Simulation summary

| Compound | System | Method | Remark | Log10 of the rate constant in s⁻¹ (200 °C) | Log10 of the rate constant in s⁻¹ (300 °C) | Log10 of the rate constant in s⁻¹ (400 °C) |
|---|---|---|---|---|---|---|
| subsurface O migration toward the (100) surface of Cu | the most weakly bound atom of an adsorbed layer of 5.1 O atoms/nm² (3 per cell), with the others left on the surface, from its most stable site up to 2.15 Å deep to that on the surface | r2SCAN+rVV10 + harmonic transition-state theory on rescaled rev-vdW-DF2 geometries and vibrations | not checked against measurements | 7.4 | 8.3 | 9.0 |
| fluorine in-diffusion at the stepped Mo(321) surface | the most weakly bound atom of an adsorbed layer of 10.8 F atoms/nm² (6 per cell), with the others left on the surface, from its most stable site up to 2.15 Å deep to that 2.15 to 4.3 Å deep | r2SCAN+rVV10 + harmonic transition-state theory on rescaled rev-vdW-DF2 geometries and vibrations | not checked against measurements | 4.0 | 5.6 | 6.6 |
| inward diffusion of O at the Mo/Si-terminated tetragonal MoSi2(110) surface | the most weakly bound atom of an adsorbed layer of 5.6 O atoms/nm² (3 per cell), with the others left on the surface, from its most stable site up to 2.15 Å deep to that 2.15 to 4.3 Å deep | r2SCAN+rVV10 + harmonic transition-state theory on rescaled rev-vdW-DF2 geometries and vibrations | not checked against measurements; metastable, as a structure with another adatom moved lies lower | -19.3 | -13.7 | -9.7 |